Computed values

r2SCAN run on tetragonal SrIr2SiAs (space group I4mm, no. 107) finished: reflectance (450 nm) = 39 %, reflectance (550 nm) = 44 %, reflectance (633 nm) = 50 %, reflectance (650 nm) = 51 %
r2SCAN run on hexagonal Pd2As finished: width of hyperbolic range = 0.00 eV, mean interband ε2 from 800 to 2500 nm = 33